Calculated properties

| crystal | system | theory | remark | soft-mode frequency (E ∥ a) [1/cm] | soft-mode frequency along the b axis [1/cm] | frequency of the soft mode polarized along c [1/cm] | soft-mode fraction of the ionic dielectric constant along a | relative contribution of the soft mode to the lattice dielectric constant along b | soft-mode share of the c-axis lattice permittivity |
|---|---|---|---|---|---|---|---|---|---|
| anatase TiO2 with 4 Sn for Ti in 8 formula units | one quasi-random cell, stress-free, space group P2221, the ideal anatase cell's axes a ≤ b | LDA | the same calculation in r2SCAN+rVV10 missed its lab check | 45 | 45 | 369 | 0.14 | 0.14 | 0.21 |
| anatase phase of TiO₂ | (001) film strained 50% of the way to the lattice of LaNiO3, space group I41/amd, the ideal anatase cell's axes a ≤ b | r²SCAN+rVV10 | this method missed its lab check; r2SCAN+rVV10 missed a lab check of how strain shifts anatase's soft mode | 231 | 231 | 343 | 0.85 | 0.85 | 1 |